Calculated properties

When Na3AsSe3 in P213 (biaxially strained by +2.4% in the (001) plane) is calculated with HSE03, the calculated lowest direct bandgap is 2.664 eV.